Computed values

Task: estimate the r2SCAN result for bct triiron boride.
Answer: density ρ 7.53 g cm⁻³, decomposition energy (negative if stable) 37 meV per atom and cohesive energy E_c 5.19 eV/atom
When it is measured, the density is 7.3 g/cm³ (tetragonal, theoretical density).

Q: What does r2SCAN give for TmRuZn in Imma, #74?
A: The density ρ is 10.73 g cm⁻³, the decomposition energy (negative if stable) is -6 meV per atom and the DOS(E_F) is 0.60 per eV per atom.

Task: estimate the r2SCAN result for Li2Ag5Cd5 in C2/m, #12.
Answer: density ρ 8.49 g cm⁻³, decomposition energy (negative if stable) 20 meV per atom, cohesive energy E_c 2.04 eV/atom and DOS(E_F) 0.26 per eV per atom

Task: estimate the r2SCAN result for Ho2AgO4 in Cmce, #64.
Answer: density ρ 8.89 g cm⁻³ and decomposition energy (negative if stable) 17 meV per atom

Q: What does r2SCAN give for Ti3SnC2 MAX phase in P63/mmc?
A: The density ρ is 5.97 g cm⁻³, the decomposition energy (negative if stable) is -16 meV per atom, the cohesive energy E_c is 6.32 eV/atom and the DOS(E_F) is 0.33 per eV per atom.
As measured, it has a density of 5.95 g/cm³ (theoretical density from lattice parameters).

Task: estimate the r2SCAN result for Zr4AlC3 in P63/mmc, #194.
Answer: density ρ 5.81 g cm⁻³, decomposition energy (negative if stable) 17 meV per atom, cohesive energy E_c 7.04 eV/atom and DOS(E_F) 0.18 per eV per atom

Q: What does r2SCAN give for KPd2Pb in P63/mmc, #194?
A: The density ρ is 6.83 g cm⁻³, the decomposition energy (negative if stable) is 41 meV per atom, the cohesive energy E_c is 3.21 eV/atom and the DOS(E_F) is 0.38 per eV per atom.

Task: estimate the r2SCAN result for ZnGa10O16 in R3m, #160.
Answer: density ρ 6.04 g cm⁻³, decomposition energy (negative if stable) 23 meV per atom and cohesive energy E_c 4.83 eV/atom

Task: estimate the r2SCAN result for niobium arsenide in Pnma, #62.
Answer: density ρ 7.71 g cm⁻³, decomposition energy (negative if stable) 68 meV per atom and DOS(E_F) 0.36 per eV per atom
Experimentally, NbAs (tetragonal, I41md) has a density of 7.93 g/cm³.

Task: estimate the r2SCAN result for Y2Si3 in Imm2, #44.
Answer: density ρ 4.05 g cm⁻³, decomposition energy (negative if stable) 88 meV per atom, cohesive energy E_c 5.12 eV/atom and DOS(E_F) 0.26 per eV per atom

Q: What does r2SCAN give for Au2AsP2 in C2/m?
A: The density ρ is 8.79 g cm⁻³, the decomposition energy (negative if stable) is -29 meV per atom, the cohesive energy E_c is 3.44 eV/atom and the DOS(E_F) is 0.01 per eV per atom.

Task: estimate the r2SCAN result for Cr3SiB4 in Pmmm.
Answer: density ρ 5.65 g cm⁻³, decomposition energy (negative if stable) 36 meV per atom, cohesive energy E_c 5.30 eV/atom and DOS(E_F) 0.31 per eV per atom

Q: What does r2SCAN give for B1 scandium phosphide?
A: The density ρ is 3.35 g cm⁻³, the decomposition energy (negative if stable) is -268 meV per atom, the cohesive energy E_c is 5.40 eV/atom and the DOS(E_F) is 0.10 per eV per atom.
When ScP (Fm-3m) is measured, the density is 3.364 g/cm³ (X-ray) and the cohesive energy is 1062 kJ/mol (heats of formation).

Q: What does r2SCAN give for MgHg4Te5 in I-4m2?
A: The density ρ is 6.92 g cm⁻³, the decomposition energy (negative if stable) is 6 meV per atom and the cohesive energy E_c is 1.86 eV/atom.

Q: What does r2SCAN+rVV10 give for CdIn2GeN4 in Pmn21?
A: The density ρ is 6.86 g cm⁻³, the decomposition energy (negative if stable) is -3 meV per atom and the cohesive energy E_c is 3.88 eV/atom.

Task: estimate the r2SCAN+rVV10 result for Heusler ScNi2Sn in Fm-3m.
Answer: density ρ 7.88 g cm⁻³, decomposition energy (negative if stable) -2 meV per atom, cohesive energy E_c 4.93 eV/atom and DOS(E_F) 0.56 per eV per atom